First-principles data

| Crystal | Space group | Method | Result | observed |
|---|---|---|---|---|
| NH4OF5 | Fmm2, no. 42 | rev-vdW-DF2 | mass per unit volume 1.59 g/cm3; energy above the convex hull of competing phases 11 meV atom⁻¹ | - |
| SbB4As3O16 | P-4, no. 81 | r²SCAN+rVV10 | mass per unit volume 3.87 g/cm3; energy of cohesion 5.28 eV/atom | - |
| alpha-zirconium nitride bromide | - | r²SCAN+D4 | mass per unit volume 4.69 g/cm3; energy above the convex hull of competing phases 33 meV atom⁻¹ | - |
| GaGeVO6 | C2, no. 5 | DFT-r2SCAN | mass per unit volume 2.99 g/cm3; energy above the convex hull of competing phases 65 meV atom⁻¹; energy of cohesion 5.25 eV/atom | - |
| NaSrAu4 | F-43m, no. 216 | DFT-r2SCAN | mass per unit volume 11.59 g/cm3; energy above the convex hull of competing phases 37 meV atom⁻¹; energy of cohesion 3.31 eV/atom; electronic density of states at the Fermi level N(E_F) 0.43 per eV per atom | - |
| ordered Mg0.5Zn0.5As2 | F222, no. 22 | r²SCAN+rVV10 | mass per unit volume 4.81 g/cm3; energy above the convex hull of competing phases 50 meV atom⁻¹; energy of cohesion 2.91 eV/atom | - |
| Li3CuAl5 | P-3m1, no. 164 | DFT-r2SCAN | mass per unit volume 2.41 g/cm3; energy above the convex hull of competing phases 80 meV atom⁻¹; energy of cohesion 3.07 eV/atom; electronic density of states at the Fermi level N(E_F) 0.28 per eV per atom | - |
| ReTc5Sn2As12 | P-42m, no. 111 | r²SCAN+rVV10 | mass per unit volume 8.77 g/cm3; energy above the convex hull of competing phases 18 meV atom⁻¹; energy of cohesion 4.50 eV/atom | - |
| RhTe3 | C2/m | DFT (LDA) | mass per unit volume 8.05 g/cm3; electronic density of states at the Fermi level N(E_F) 0.31 per eV per atom | - |
| RbInBr2 | Amm2, no. 38 | r²SCAN+rVV10 | mass per unit volume 4.31 g/cm3; energy above the convex hull of competing phases 25 meV atom⁻¹; energy of cohesion 2.96 eV/atom | - |
| SbS2 | R-3m, no. 166 | DFT-r2SCAN | mass per unit volume 4.26 g/cm3; energy above the convex hull of competing phases 122 meV atom⁻¹; energy of cohesion 2.95 eV/atom; electronic density of states at the Fermi level N(E_F) 0.58 per eV per atom | - |
| MoO3·H2O | Ama2, no. 40 | r²SCAN+D4 | mass per unit volume 3.52 g/cm3; energy above the convex hull of competing phases 19 meV atom⁻¹ | H2MoO4 (phase not stated): density = 3.112 g/cm³ |
| NaAu(SH)2 | P-1, no. 2 | r²SCAN+rVV10 | mass per unit volume 4.25 g/cm3; energy of cohesion 3.07 eV/atom | - |
| tetragonal BaO2 | I4/mmm | r²SCAN+rVV10 | mass per unit volume 5.74 g/cm3; energy above the convex hull of competing phases -218 meV atom⁻¹; energy of cohesion 4.81 eV/atom | density = 5.43 g/cm³ (tetragonal) |
| SrGaGe | P3m1, no. 156 | DFT-PBEsol | mass per unit volume 5.25 g/cm3; electronic density of states at the Fermi level N(E_F) 0.42 per eV per atom | - |
| LuTi2Ga4 | I4/mmm, no. 139 | DFT-r2SCAN | mass per unit volume 7.54 g/cm3; energy above the convex hull of competing phases -9 meV atom⁻¹; energy of cohesion 4.15 eV/atom; electronic density of states at the Fermi level N(E_F) 0.50 per eV per atom | - |